First-principles data

[LAK on r2SCAN geometries] amorphous InGaZnO4 (cooled at 270 K/ps), O atom (bonded to 2 In and 2 Zn at 2.00 to 2.18 Å), defect-free, quenched sample 5 (remark: such values missed their lab check; a learned potential made the glass): ¹⁷O NMR quadrupolar coupling parameter C_Q = 1.65 MHz